First-principles data

crystal  symmetry  case  functional  remark  result
Al2Y intermetallic  Fd-3m  chlorine dopant on an yttrium site (Cl_Y)  RPBE  not checked against measurements  E_f − E_f,min for Cl sites, Al-rich limit bounded by zero native defect formation energy 0.00 eV; E_f − E_f,min for Cl sites, Y-rich limit bounded by zero native defect formation energy 1.55 eV; formation energy above that of the most favorable Cl site, for chemical potentials at the middle of their allowed range 0.00 eV
intermediate of the gas-phase silylation Rh(EtCp)(chd) + SiH4 → Rh(SiH3)(chd) + EtCpH  -  singlet, whose only reacting bonds are the old Rh-C and the new Rh-Si; EtCpH: 1-ethylcyclopentadiene, chd: 1,3-cyclohexadiene  ωB97X-D3(BJ)  -  ΔS with respect to the free reactants at 298 K and 1 bar -153.4 J/(mol K); Rh–H bond length (additional bond between the reactants) 1.55 Å; Rh-H Mayer bond order (extra bond between the reactants) 0.72; sum of Hirshfeld charges on the atoms of the first reactant 0.20 e
superlattice of alternating (111) layers of perovskite SrTiO3 and LaScO3  -  layers alternately 1 and 1 cation planes thick, stress-free, Pc space group  r2SCAN+rVV10  not checked against measurements  effective number of nearest neighbors around La 7.6; maximum atomic displacement of La relative to its ideal position 0.19 Å; ⟨Sc–X⟩ bond length 2.084 Å; d_min of Sc bonds 2.079 Å; effective number of nearest neighbors around Sc 6; maximum atomic displacement of Sc relative to its ideal position 0.02 Å
the reaction CH3CHNCH3* → CH3CNCH3* + H* on Ru(10-11)  -  -  rev-vdW-DF2  this method missed its lab check  reaction barrier measured from the adsorbed reactant 0.08 eV; ETS relative to the gas-phase reactant -2.20 eV